{"formula": "PtAgCu6", "sg": "P4/mmm", "case": "neutral Pt-on-Ag antisite, 32-atom cell", "xc": "rev-vdW-DF2", "density of states within about 0.4 eV of the Fermi energy [states/eV per atom]": 0.320}
{"formula": "triclinic GeSn₂C₃", "sg": "P1", "xc": "PBEsol", "density of states within about 0.4 eV of the Fermi energy [states/eV per atom]": 0.252}
{"formula": "orthorhombic Ti₄SiN₂", "sg": "Cmcm", "xc": "BEEF-vdW", "density of states within about 0.4 eV of the Fermi energy [states/eV per atom]": 0.529}
{"formula": "orthorhombic Ca₂Zn₃Ga₄Si", "sg": "C222", "xc": "HSE06", "density of states within about 0.4 eV of the Fermi energy [states/eV per atom]": 0.205}
{"formula": "orthorhombic CoAg₇", "sg": "Fmmm", "xc": "PBEsol", "density of states within about 0.4 eV of the Fermi energy [states/eV per atom]": 0.617, "spin polarization P close to the Fermi level [%]": -52.64, "largest on-site spin moment [Bohr magnetons]": 1.754}
{"formula": "ZrRhGe", "sg": "Pnma", "xc": "vdW-DF2", "density of states within about 0.4 eV of the Fermi energy [states/eV per atom]": 0.659}
{"formula": "hexagonal CoNb₃S₆", "sg": "P6₃22", "case": "Cd substitutional on Co (Cd_Co), 1 in 4", "xc": "PBEsol", "density of states within about 0.4 eV of the Fermi energy [states/eV per atom]": 0.440}
{"formula": "tetragonal Zr₂PdNiCu₂Ga₂", "sg": "P-4m2", "case": "Al substitutional on Ga (Al_Ga), 1 in 8", "xc": "BEEF-vdW", "density of states within about 0.4 eV of the Fermi energy [states/eV per atom]": 0.423}
{"formula": "cubic MgScPtCu", "sg": "F-43m", "case": "Pd substitutional on Pt (Pd_Pt), 1 in 8", "xc": "r2SCAN", "density of states within about 0.4 eV of the Fermi energy [states/eV per atom]": 0.539}
{"formula": "tetragonal ZrHg", "sg": "P4/mmm", "case": "Ti substitutional on Zr (Ti_Zr), 1 in 16", "xc": "HSE06", "remark": "doubtful", "density of states within about 0.4 eV of the Fermi energy [states/eV per atom]": 0.599, "spin polarization P close to the Fermi level [%]": -3.33, "net spin magnetisation per cell [Bohr magnetons]": 4.144}
{"formula": "orthorhombic Zr₃PAs", "sg": "Cmcm", "xc": "r2SCAN+D3(BJ)+SOC", "density of states within about 0.4 eV of the Fermi energy [states/eV per atom]": 0.555}
{"formula": "TaNbW2", "sg": "F-43m", "xc": "r2SCAN", "density of states within about 0.4 eV of the Fermi energy [states/eV per atom]": 0.690}
{"formula": "rhombohedral Sc₂AuAl₃", "sg": "R-3m", "case": "In substitutional on Au (In_Au), 1 in 8", "xc": "LDA", "density of states within about 0.4 eV of the Fermi energy [states/eV per atom]": 0.726}
{"formula": "ZrAuCu", "sg": "P-6m2", "case": "Pd substituting for Au, 11.1% Pd", "xc": "HSE06", "density of states within about 0.4 eV of the Fermi energy [states/eV per atom]": 0.547}
{"formula": "rhombohedral Mg₂Ti₃AlS₈", "sg": "R-3m", "xc": "vdW-DF-cx", "density of states within about 0.4 eV of the Fermi energy [states/eV per atom]": 0.604, "spin polarization P close to the Fermi level [%]": 56.46, "largest on-site spin moment [Bohr magnetons]": 0.752}
{"formula": "hexagonal VW₅N₆", "sg": "P-6m2", "case": "O substitutional on N (O_N) (site 1 of 3), 1 in 24", "xc": "HSE03", "density of states within about 0.4 eV of the Fermi energy [states/eV per atom]": 0.395}
{"formula": "B2 CoFe", "sg": "Pm-3m", "case": "Sc substituting for Co, 12.5% Sc", "xc": "LDA", "density of states within about 0.4 eV of the Fermi energy [states/eV per atom]": 1.018, "spin polarization P close to the Fermi level [%]": -59.69, "net spin magnetisation per cell [Bohr magnetons]": 31.55, "largest on-site spin moment [Bohr magnetons]": 2.521}
{"formula": "tetragonal MoPt₃Cu₂", "sg": "P4/mmm", "xc": "optPBE-vdW", "density of states within about 0.4 eV of the Fermi energy [states/eV per atom]": 0.704}
{"formula": "Mg2YIn3", "sg": "C2/m", "xc": "PBEsol", "density of states within about 0.4 eV of the Fermi energy [states/eV per atom]": 0.403}
{"formula": "D022 MoNi₃", "case": "neutral Mo-site vacancy (V_Mo), 36-atom cell", "xc": "r2SCAN+rVV10", "density of states within about 0.4 eV of the Fermi energy [states/eV per atom]": 0.746}
{"formula": "Ta9V3Nb2", "sg": "P1", "xc": "HSE06", "density of states within about 0.4 eV of the Fermi energy [states/eV per atom]": 1.105, "enthalpy of mixing ΔH_mix from the R-3 end members Ta₆Nb and V₆Nb [meV per atom]": 33.35}
{"formula": "tetragonal Ti₆CON", "sg": "P4₂nm", "xc": "HSE12s", "density of states within about 0.4 eV of the Fermi energy [states/eV per atom]": 0.366}
{"formula": "hexagonal TiPdIn", "sg": "P6₃/mmc", "case": "neutral N interstitial defect (Nᵢ), 36-atom cell", "xc": "HSE06", "density of states within about 0.4 eV of the Fermi energy [states/eV per atom]": 0.448}
{"formula": "cubic TiNbFe₄", "sg": "F-43m", "case": "neutral Nb-on-Ti antisite (Nb_Ti), 24-atom cell", "xc": "r2SCAN+rVV10", "remark": "doubtful", "density of states within about 0.4 eV of the Fermi energy [states/eV per atom]": 0.885, "spin polarization P close to the Fermi level [%]": 10.42, "net spin magnetisation per cell [Bohr magnetons]": 31.11, "largest on-site spin moment [Bohr magnetons]": 2.473}